First-principles data

Calculations on trigonal SnGeSi₆ [P3m1, No. 156] with GFN1-xTB (tight binding) yield a lowest zone-center optical phonon frequency (negative if imaginary) of 41.94 cm-1. Calculations on rhombohedral LuAuF₆ [R3̄, No. 148] with WC (remark: doubtful: it relaxed to a cell whose proportions differ from the given one's by over 8%) yield a lowest zone-center optical phonon frequency (negative if imaginary) of 54.54 cm-1. With HSEsol, we obtain for tetragonal Ta₂CrIr [P4/mmm, No. 123] (4 GPa) a lowest zone-center optical phonon frequency (negative if imaginary) of 116.1 cm-1. With DFT-HSE06, we obtain for tetragonal Ta₂W₂Mo [I4mm, No. 107] a lowest zone-center optical phonon frequency (negative if imaginary) of 94.76 cm-1.